Computed values

Compound  Symmetry  Method  Electronic density of states at the Fermi level N(EF) [per eV per atom]
Ca4Ir7As6  Im-3m  r2SCAN meta-GGA  0.45